Calculated properties

KF (Pm-3m) by r2SCAN+rVV10 => crystallographic density D$_x$ 3.08 g/cm^3, E$_{hull}$ (compound itself excluded from the hull) 38 meV atom⁻¹, cohesive energy of the solid 3.83 eV/atom [experimental value: KF (Fm-3m): cohesive energy 735 kJ/mol (atomization energy of the solid, per formula unit); KF (cubic, Fm-3m): density 2.48 g/cm³ (298 K)]
Rb$_4$Nb$_3$SbO$_{12}$ (R-3m, #166) by r2SCAN => volume 13.1 Å^3/atom
K$_3$AcI$_6$ (R-3, #148) by r2SCAN+rVV10 => volume 50.5 Å^3/atom
Cs$_2$TlScI$_6$ (Fm-3m, #225) by r2SCAN => hole effective mass in the heaviest direction 1.295 m₀, vertical energy spacing from the valence band edge to the next band below 0.25 eV, mean effective mass m* of the heavier charge carrier 5.23 m₀, mean effective mass ratio max(m$_e$*, m$_h$*)/min(m$_e$*, m$_h$*) 4.04
AgCrGeS$_4$ (P2/m, #10) by r2SCAN => maximum local magnetic moment 2.62 Bohr magnetons, magnetisation μ$_{0M}$ 0.00 T, energy by which FM order is favored over the best competing order -37.6 meV per magnetic atom
Cs$_3$Nb(O$_2$)$_4$ (I-42m, #121) by r2SCAN => electronic part of the relative permittivity at the r²SCAN level 2.88
Cs$_2$TiS$_3$ (Cmcm, #63) by r2SCAN => volume 31.5 Å^3/atom
Hg$_2$Zn$_2$(SO$_4$)$_3$ (C2/c, #15) by r2SCAN+rVV10 => computed bandgap 3.68 eV
beta-Zr by r2SCAN => ΔE$_f$ 0.13 eV/atom
Be$_3$PoBr$_4$ (P1, #1) by r2SCAN+rVV10 => average LO phonon energy 47 meV, zero-frequency permittivity ε(0) used in polaron modelling 6.6
ThAuGe (P-6m2, #187) by r2SCAN => crystallographic density D$_x$ 12.11 g/cm^3, cohesive energy of the solid 5.23 eV/atom, total density of states (TDOS) at E$_F$ 0.723 per eV per atom
alpha-quartz-type GaAsO$_4$ (P3$_1$21, #152) by r2SCAN+rVV10 => crystallographic density D$_x$ 4.34 g/cm^3, cohesive energy of the solid 4.60 eV/atom [experimental value: density 4.2 g/cm³ (hexagonal)]
MgBe$_2$F$_6$ (P1, #1) by r2SCAN, of the electrons alone, at long wavelengths => refractive index 1.328, optical birefringence 0.009
Ba$_5$O$_4$(O$_2$) (Cm, #8) by r2SCAN => hydrostatic piezoelectric charge coefficient 29.3 pC/N, maximum shear-mode piezoelectric charge coefficient 53.7 pC/N, k²_max (thickness-shear mode) 19.9 %
Zr$_2$AsTe$_2$ (R-3m, #166) by vdW-DF-cx => computed bandgap 0.00 eV
Mg$_2$Tl (Pnma, #62) by r2SCAN => spectral bandwidth of optical hyperbolicity 0.00 eV, chroma in the L*a*b* color space 1, CIE L* 91, redness (a*) 0.00, b* color value (+ yellow, − blue) -1, smallest principal plasma frequency ħω_p 6.12 eV
NaPdSi (P4/nmm, #129) by r2SCAN => volume 20.0 Å^3/atom
NiAs-type RhTe by r2SCAN => r2SCAN electron-phonon resistivity at room temperature in the lowest-resistivity direction 21.70 μΩ·cm
Ca$_{10}$V$_6$O$_{25}$ (P-3, #147), without spin polarization by r2SCAN => volume 13.7 Å^3/atom
Na$_5$Pb$_3$Sb (P6$_3$/mcm, #193) by r2SCAN => solar-weighted absorptance of a planar surface 25 %, quasi-static Q$_{LSPR}$ (−ε$_1$/ε$_2$) at 300 nm 0.56, reflectance (300 nm) 46 %, luminous transmittance in daylight (10 nm film) 35 %, 300 nm reflectivity contrast between light polarizations 22 points, intermediate principal plasma energy normalized to the largest 0.68
Tl$_3$NbO$_4$ (P6$_3$, #173) by r2SCAN => volume 24.5 Å^3/atom
Lu2ZrO2I4 (P3m1) by optB86b-vdW => volume 25.1 Å^3/atom
SnGeSe2 (R-3m) by r2SCAN+rVV10 => volume 24.2 Å^3/atom
C15 CaPt$_2$ (Fd-3m, #227) by r2SCAN => r2SCAN electron-phonon resistivity at room temperature in the lowest-resistivity direction 24.82 μΩ·cm
MoZn$_9$ (R-3m, #166) by a learned potential, quasi-harmonic to first order, on a structure that the potential relaxed and DFT didn't => average linear thermal expansion coefficient at room temperature (machine-learning potential) 18.3 ×10⁻⁶ K⁻¹, Grüneisen parameter γ at room temperature (MLIP) 2.02, thermal pressure coefficient αK_T at room temperature (MLIP) 5.53 MPa/K, a-axis CTE at room temperature (MLIP) 17.9 ×10⁻⁶ K⁻¹, linear thermal expansion coefficient along the b axis at room temperature from a machine-learned potential 17.9 ×10⁻⁶ K⁻¹, α$_c$ (300 K, MLIP) 19.0 ×10⁻⁶ K⁻¹
KNaSb$_2$S$_4$ (C2, #5) by r2SCAN => volume 27.3 Å^3/atom
PtGeTe3 (R3m) by optB86b-vdW => net spin moment 0.00 μB per atom
Ba$_2$Pd$_4$Sb$_2$Se (P-3m1, #164) by r2SCAN => spectrally averaged (700–1350 nm) volume-normalised absorption of a small nanosphere in water 8.5 μm² per μm³, spectrally averaged (400–700 nm) volume-normalised absorption of a small nanosphere in water 26.2 μm² per μm³
ThHg (Pm-3m) by r2SCAN => ΔE$_f$ -0.24 eV/atom
Sr$_{19}$V$_{12}$O$_{49}$ (P3, #143) by r2SCAN => volume 16.5 Å^3/atom
LaSnBi (Cmcm) by PBE => computed bandgap 0.00 eV
AlCl3 (C2/m) by HSE06 => computed lowest direct bandgap 6.68 eV